[RPBE//rev-vdW-DF2] an adlayer of OH on Si-terminated MnP-type RhSi(011) (axes b < a < c), 1.58 nm² cell (remark: not checked against measurements): E_f per adsorbate at 0.6 nm⁻² (average, referenced to H₂O(g) and H₂(g)) = -0.95 eV, E_f per adsorbate at 2.5 nm⁻² (average, referenced to H₂O(g) and H₂(g)) = -0.96 eV, E_f per adsorbate at 5.1 nm⁻² (average, referenced to H₂O(g) and H₂(g)) = -0.97 eV
[optB88-vdW//rev-vdW-DF2] an adlayer of CH3O on Si-terminated Mo5Si3(110), 1.01 nm² cell (remark: not checked against measurements): ΔE_f per adsorbate at θ = 1.0 nm⁻² (ref. CH₄(g), H₂O(g), H₂(g)) = -0.21 eV, ΔE_f per adsorbate at θ = 2.0 nm⁻² (ref. CH₄(g), H₂O(g), H₂(g)) = -0.19 eV, ΔE_f per adsorbate at θ = 3.0 nm⁻² (ref. CH₄(g), H₂O(g), H₂(g)) = -0.16 eV, ΔE_f per adsorbate at θ = 6.0 nm⁻² (ref. CH₄(g), H₂O(g), H₂(g)) = -0.02 eV, ΔE_f per adsorbate at θ = 8.0 nm⁻² (ref. CH₄(g), H₂O(g), H₂(g)) = 0.08 eV, ΔE_f per adsorbate at θ = 9.0 nm⁻² (ref. CH₄(g), H₂O(g), H₂(g)) = 0.17 eV